At the DFT (LDA) level, a neutral N monovacancy (V_{N}) in rhombohedral HfTaCN (R3m) (28-atom simulation cell) shows a DOS near E_F (about ±0.4 eV) of 0.320 states/eV per atom.
According to DFT-PBEsol, tetragonal TaRe₂ (I4/mmm) (remark: doubtful: the k-mesh, or the interpolation on it, may be too coarse) has a DOS near E_F (about ±0.4 eV) of 0.646 states/eV per atom.
At the r²SCAN+rVV10 level, a neutral C interstitial in fluorite-type LuH2 (Fm-3m) (24-atom cell) shows a DOS near E_F (about ±0.4 eV) of 0.119 states/eV per atom.
According to DFT-PBEsol, Pb substituting for Cd (next to 8 Cd and 2 Sb) in Cd6SnSb (P4/mmm) (16.7% Pb) has a DOS near E_F (about ±0.4 eV) of 0.416 states/eV per atom.
According to DFT-r2SCAN, orthorhombic PdZnAl₆ (Pmmm) has a DOS near E_F (about ±0.4 eV) of 0.324 states/eV per atom.
At the DFT (LDA) level, Pt4SSe3Te4 (P3m1) shows a DOS near E_F (about ±0.4 eV) of 0.345 states/eV per atom.
According to DFT-r2SCAN, tetragonal LaPt₂Si₂ (I4/mmm) has a DOS near E_F (about ±0.4 eV) of 0.556 states/eV per atom.
At the DFT-PBE level, rhombohedral ordered In₀.₅Al₀.₅As₀.₅Sb₀.₅ (R3m) shows a DOS near E_F (about ±0.4 eV) of 0.069 states/eV per atom.
At the optB88-vdW level, HfZrC2 (P-6m2) (remark: doubtful) shows a DOS near E_F (about ±0.4 eV) of 0.163 states/eV per atom.
At the DFT-PBEsol level, hexagonal RuCoSi (P6̄2m) shows a DOS near E_F (about ±0.4 eV) of 1.093 states/eV per atom, a degree of spin polarisation around E_F of -40.86 % and a maximum site-projected spin moment of 1.273 μ_B.
At the PBE+D3(BJ) level, a S atom occupying a Te lattice site (S_{Te}) (next to 3 Pd) in rhombohedral PdPtTe₂ (R3m) (1 of 14 replaced) shows a DOS near E_F (about ±0.4 eV) of 0.483 states/eV per atom.
At the r²SCAN+rVV10 level, a Zn atom occupying a Mn lattice site (Zn_{Mn}) in cubic Ti₂MnOs (Fm3̄m) (1 of 8 replaced) shows a DOS near E_F (about ±0.4 eV) of 0.596 states/eV per atom, a degree of spin polarisation around E_F of -52.15 % and a maximum site-projected spin moment of 1.450 μ_B.
According to DFT-r2SCAN, orthorhombic FeTe (Cmme) (with -2.4% equibiaxial strain applied parallel to (001)) has a DOS near E_F (about ±0.4 eV) of 0.592 states/eV per atom and a maximum site-projected spin moment of 2.607 μ_B. Experiment gives unstrained FeTe (P4/nmm) an ordered moment of 2.3 μB (for Fe, approximate).
According to DFT-PBE, a P atom occupying a N lattice site (P_{N}) (site 2 of 2) in orthorhombic HfTi₂N₃ (Immm) (16.7% P-doped) has a DOS near E_F (about ±0.4 eV) of 0.427 states/eV per atom.
According to PW91, a Fe atom occupying a Ni lattice site (Fe_{Ni}) in NiAs-type NiSe (1 of 16 replaced) (remark: doubtful) has a DOS near E_F (about ±0.4 eV) of 0.737 states/eV per atom.
According to PW91, a Sb atom occupying an Ir lattice site (Sb_{Ir}) in tetragonal WIrO₄ (I4₁md) (25% Sb-doped) has a DOS near E_F (about ±0.4 eV) of 0.462 states/eV per atom.
According to DFT-PBE, a neutral B interstitial (Bᵢ) in tetragonal TaP₂ (I4/mmm) (27-atom simulation cell) has a DOS near E_F (about ±0.4 eV) of 0.379 states/eV per atom.
At the DFT-r2SCAN level, tetragonal CsSeO₄ (I4₁/amd) (remark: doubtful) shows a DOS near E_F (about ±0.4 eV) of 0.810 states/eV per atom.
At the rev-vdW-DF2 level, an atomically thin sheet of HfPtSeSTe₂ (remark: doubtful) shows a DOS near E_F (about ±0.4 eV) of 0.252 states/eV per atom.
At the LAK level, a Te atom occupying a Br lattice site (Te_{Br}) in orthorhombic TiOBr (Pmmn) (25% Te-doped) shows a DOS near E_F (about ±0.4 eV) of 0.584 states/eV per atom.
According to AM05, a N atom occupying a C lattice site (N_{C}) (next to 3 Si and 1 W) in trigonal WSiC₂ (P3m1) (1 of 16 replaced) has a DOS near E_F (about ±0.4 eV) of 0.329 states/eV per atom.
At the PBE+D3(BJ) level, trigonal NbSnS₃Se (P3m1) shows a DOS near E_F (about ±0.4 eV) of 0.379 states/eV per atom, an arithmetic mean of the Voigt and Reuss shear moduli of 27.03 GPa, an isotropic Young's modulus in the Voigt–Reuss–Hill (VRH) scheme of 66.72 GPa, an elastic tensor component C11 of 135.9 GPa, an elastic tensor component C12 of 32.87 GPa and an elastic tensor component C13 of 13.28 GPa.
At the DFT-r2SCAN level, a neutral Au monovacancy (V_{Au}) in rhombohedral PdAu (R3̄m) (in-plane biaxial strain of +0.8%, (0001) orientation (pseudocubic {111}), 32-atom simulation cell) shows a DOS near E_F (about ±0.4 eV) of 0.631 states/eV per atom.
At the DFT-PBE level, hexagonal ZrCrN₂ (P6̄m2) shows a DOS near E_F (about ±0.4 eV) of 0.597 states/eV per atom, a degree of spin polarisation around E_F of 37.91 % and a maximum site-projected spin moment of 1.542 μ_B.
At the DFT-r2SCAN level, cubic CaPd₃O₄ (Pm3̄n) shows a DOS near E_F (about ±0.4 eV) of 0.159 states/eV per atom.
At the DFT-r2SCAN level, a P atom occupying a N lattice site (P_{N}) (site 4 of 4) in hexagonal ordered W₀.₃₇₅Mo₀.₆₂₅N (P6̄m2) (4.17% P-doped) shows a DOS near E_F (about ±0.4 eV) of 0.388 states/eV per atom.
According to DFT (LDA), trigonal Ge₂SbAuTe₅ (P3m1) has a DOS near E_F (about ±0.4 eV) of 0.516 states/eV per atom.
At the r²SCAN+rVV10 level, rhombohedral PtTe (R3̄m) shows a DOS near E_F (about ±0.4 eV) of 0.431 states/eV per atom.
According to DFT (LDA), a neutral C-on-Ge antisite (C_{Ge}) in rhombohedral Si₂CGe (R3m) (biaxial ε_∥ = +0.5%, (0001) plane in the ordered lattice's basis, cell size 28 atoms) has a DOS near E_F (about ±0.4 eV) of 0.179 states/eV per atom.
According to GFN1-xTB (tight binding), an As atom occupying a Se lattice site (As_{Se}) (site 4 of 4) in monoclinic NbWS₂Se₂ (Pm) (25% As-doped) has a DOS near E_F (about ±0.4 eV) of 0.598 states/eV per atom.
At the DFT-PBE level, an As atom occupying a C lattice site (As_{C}) (3-fold site) in rhombohedral NbSiC₂ (R3m) (1 of 14 replaced) shows a DOS near E_F (about ±0.4 eV) of 0.382 states/eV per atom.
According to DFT-PBE, hexagonal LiCd (P6̄m2) has a DOS near E_F (about ±0.4 eV) of 0.391 states/eV per atom.